Simulation summary

Crystal  Symmetry  Case  Method  Remark  Result
(11-20)-oriented Li2HCl surface  R-3m, #166  11.6 Å film  HSE06@PBE  -  VBM depth below vacuum 6.14 eV
Mg3H4O5  P-3m1  neutral Mg vacancy (site 2 of 2), 48-atom cell, from the pure elements  PBEsol+D3  doubtful: it includes the strain energy of another functional's geometry  formation energy E_f 10.01 eV
ZrMoN2  P-6m2  (11-20) surface, 6.0 Å film  PET-OMAD-S (machine-learned potential)  -  surface energy per unit area 1.85 J m⁻²
Zr8C3N5  P1  neutral C-on-N antisite (site 5 of 5), 32-atom cell, from the pure elements  GGA-PBEsol  -  formation energy E_f 2.09 eV
lithium bismuth antimonide (Li9Bi2Sb)  Immm, #71  (001) surface, 14.0 Å film  GGA-PBEsol  -  conduction band minimum below the vacuum level 3.10 eV
(10-10)-oriented Pb2SnSeTe2 surface  P-3m1, #164  7.7 Å film  GGA-PBEsol  -  VBM depth below vacuum 4.80 eV
beta-InSe  -  -  PBE+D3(BJ)  -  volume per atom 29.4 Å³ per atom
TaNbC2  P3m1  neutral Ta-on-Nb antisite, 36-atom cell, from the pure elements  PET-OMat-S (machine-learned potential)  -  formation energy E_f -0.17 eV
palladium phosphide (Pd3P)  Pnma, #62  S dopant on a P site (SP), 1 in 8  r²SCAN  -  a 6.057 Å; lattice constant b 7.453 Å; unit-cell parameter c 5.218 Å; average distance from the dopant site to its 8 nearest neighbors 2.460 Å; lattice volume change on a per-atom basis 0.493 %
indium sulfide (InS)  P6_3/mmc, #194  2D slab, 2 layers  PBE+D3  -  conduction band minimum below the vacuum level 4.89 eV
indium gallium selenide (In2GaSe3)  Cm, #8  2D slab, 1 layer  PET-OMat-S+D3(BJ) (machine-learned potential)  -  energy of cleavage 0.30 J m⁻²
AgCuZn2 intermetallic  P4/mmm, #123  (110) surface, 4.3 Å film  GGA-PBE  -  surface energy per unit area 0.90 J m⁻²